DFT results

compound, case, functional, remark, O 1s XPS binding energy shift (initial-state approximation) referenced to the mean of all O sites in the defect-free film [eV], "O 1s binding energy shift in the initial-state approximation, relative to the same atom without the defect [eV]"
amorphous In-Ga-O with In:Ga = 2:1, "O atom (bonded to 2 In and 1 Ga; to 3 In and 1 Ga without the defect; 2.89 Å from the defect) at an O vacancy (charge +2; the missing O was bonded to 2 In and 1 Ga; nearest metals In at 2.0 Å, In at 2.1 Å, Ga at 2.4 Å, In at 2.9 Å and Ga at 3.4 Å)", r2SCAN, "not checked against measurements; a learned potential made the glass; includes a lasting rearrangement of the glass; without the cell's charged background, about 0.2 eV higher per unit of positive charge; with the core hole its sign may differ", 0.41, 0.26
amorphous In-Ga-O with In:Ga = 1:2, "O atom (bonded to 2 In and 1 Ga; 3.10 Å from the defect) at an O vacancy (charge 0; the missing O was bonded to 1 In and 2 Ga; nearest metals Ga at 1.5 Å, In at 1.5 Å, Ga at 2.5 Å, Ga at 3.3 Å and In at 3.4 Å)", r2SCAN, not checked against measurements; a learned potential made the glass; with the core hole its sign may differ, 0.14, 0.08
amorphous In-Ga-Zn oxide (In:Ga:Zn = 2:1:3), "O atom (bonded to 2 In, 1 Ga and 1 Zn; to 2 In and 1 Zn without the defect; 2.85 Å from the defect) at interstitial H (charge +1; as a hydroxyl; nearest metals Zn at 2.4 Å, Zn at 2.5 Å, In at 2.5 Å, Ga at 2.7 Å and In at 2.7 Å)", r2SCAN, "not checked against measurements; a learned potential made the glass; includes a lasting rearrangement of the glass; without the cell's charged background, about 0.2 eV higher per unit of positive charge; with the core hole its sign may differ", 0.10, 0.08